Calculated properties

| Compound | System | Theory | Remark | Result |
|---|---|---|---|---|
| phosphorus vacancy near the interface of HfO2 with the In-terminated (001) surface of InP | 2.0 Å into the InP from interface 2, the lower cation-terminated (001) face of InP against HfO2, at a site bonded to 4 In | hybrid DFT (HSE06) | one site in one model; this method missed its lab check | isotropic In-115 hyperfine coupling constant of the atom with the largest spin density, charge state 0 6308.0 MHz |
| P-site vacancy with F added, near the interface of Al2O3 on InP(001) terminated by In | d = 2.0 Å into InP, measured from interface 1 (Al2O3 on the upper, cation-terminated (001) face of InP) | hybrid DFT (HSE06) | one site in one model; this method missed its lab check | isotropic In-115 hyperfine coupling constant of the atom with the largest spin density, charge state -1 3666.4 MHz |